Q: What does r2SCAN+rVV10 give for CdI2-type GeI2 (space group P-3m1, No. 164)?
A: The net magnetization is 0.00 Bohr magnetons per atom.

Q: What does r2SCAN meta-GGA give for ordered Na0.2Li0.8I (space group Cmc2_1, No. 36)?
A: The high-frequency dielectric constant is 2.96.

Q: What does r2SCAN meta-GGA give for BPO4 (space group Pa-3, No. 205)?
A: The density ρ is 3.06 g/cm^3, the energy above the lowest-energy combination of other phases is 46 meV per atom and the atomisation energy per atom is 5.92 eV/atom.
Measurements on BPO4 (tetragonal, I-4) find a density of 2.807 g/cm³ (X-ray density, hydrothermally grown).

Q: What does HSE06 hybrid DFT give for KLiTiO3 (space group Cmcm, No. 63)?
A: The formation energy is -2.63 eV/atom.

Q: What does r2SCAN+rVV10 give for PbGe5Te6 (space group P3m1, No. 156)?
A: The net magnetization is 0.00 Bohr magnetons per atom.

Task: estimate the r2SCAN meta-GGA result for Hf3Si2 (space group P4/mbm, No. 127).
Answer: spectral bandwidth of optical hyperbolicity 0.00 eV, CIE 1976 a,b chroma 4, lightness L* 75, CIE a* 0.00, CIELAB b* 4 and minimum plasma energy over polarizations 3.32 eV

Task: estimate the HSE06 with spin-orbit coupling result for AgBi(CO3)2 (space group R-3, No. 148).
Answer: theoretical VBM–CBM gap 3.66 eV

Task: estimate the HSE06 hybrid DFT result for Pb3SnSe3Br2 (space group P3m1).
Answer: theoretical VBM–CBM gap 1.12 eV

Task: estimate the r2SCAN meta-GGA result for ThPt2 (space group I4/mmm, No. 139).
Answer: density ρ 16.36 g/cm^3, energy above the lowest-energy combination of other phases -63 meV per atom, atomisation energy per atom 7.09 eV/atom and DOS at E_F 0.30 per eV per atom

Task: estimate the r2SCAN+rVV10 result for Sn2SeI2 (space group R-3m, No. 166).
Answer: mean atomic volume 34.6 Å^3/atom

Q: What does anisotropic Eliashberg theory in PBEsol give for trigonal BaSi2 (space group P-3m1, No. 164)?
A: The superconducting critical temperature T_c (anisotropic Migdal–Eliashberg) is 0.3 K.
When it is measured, the superconducting temperature is 6.8 K (EuGe2 type, high-pressure-synthesised form).

Task: estimate the r2SCAN+rVV10 result for Sr3Hg8Tl3Te2 (space group R-3m, No. 166).
Answer: theoretical VBM–CBM gap 0.00 eV